DFT results

crystal, case, theory, remark, ¹⁷O quadrupole coupling C_Q (eQV_zz/h) [MHz]
"a-InGaZnO4 (low density, 5.24 g/cc)", "O atom (bonded to 2 In and 1 Zn; 3.58 Å from the defect) at an O vacancy holding one H (charge +1; as H on metal; the missing O was bonded to 2 In and 2 Zn; nearest metals In at 2.0 Å, Zn at 2.2 Å, In at 2.2 Å, Zn at 2.3 Å and Ga at 3.4 Å)", LAK on r²SCAN geometries, such values missed their lab check; a learned potential made the glass, 4.51
amorphous In-Ga-Zn oxide (In:Ga:Zn = 2:1:1), "O atom (bonded to 1 In and 3 Zn; 3.91 Å from the defect) at interstitial H (charge +1; as a hydroxyl; nearest metals Zn at 2.5 Å, Ga at 2.5 Å, In at 2.6 Å, Ga at 2.7 Å and In at 2.8 Å)", HSE06 on r²SCAN geometries, "such values missed their lab check; a learned potential made the glass; the sign means little, as η is near 1", 2.75
amorphous In-Ga-Zn-O (In:Ga:Zn = 1:1:2), "O atom (bonded to 2 Ga and 1 Zn at 1.84 to 1.95 Å), pristine, quenched model 2", HSE06 on r²SCAN geometries, such values missed their lab check; a learned potential made the glass, 5.19